[optB88-vdW] CaCu2Si in P63/mmc, Zn_Cu, 1 of 16 replaced (remark: doubtful: it includes the strain energy of another functional's geometry): energy of substitution = 0.07 eV
[DFT-PBEsol] Sr2Fe3O3Se2 in Pbam, As_Se, 1 of 8 replaced: energy of substitution = 0.89 eV
[DFT (LDA)] In3GaP4 in R3m, Sb substituting for P (site 4 of 8), 1 in 24 (remark: doubtful: it includes the strain energy of another functional's geometry): energy of substitution = 0.70 eV
[DFT (r2SCAN)] stannite-type Cu2HgSnTe4, Si_Cu, 1 of 8 replaced (remark: doubtful): energy of substitution = 2.45 eV
[hybrid DFT (HSE06)] ScCu5 in F-43m, Ti substituting for Sc, 1 in 4: energy of substitution = 1.14 eV
[r²SCAN+rVV10] Ti4Co7Ge6 in Im-3m, Ga substituting for Ge, 1 in 12 (remark: doubtful: it includes the strain energy of another functional's geometry): energy of substitution = 0.10 eV
[r²SCAN+SOC] Cu4In3Sn in Pmm2, Pb_In (site 2 of 3), 1 of 12 replaced (remark: doubtful: it includes the strain energy of another functional's geometry): energy of substitution = 0.42 eV
[DFT (LDA)] TaCo3 in P63/mmc, Cu_Co, 1 of 18 replaced (remark: doubtful: it includes the strain energy of another functional's geometry): energy of substitution = 0.53 eV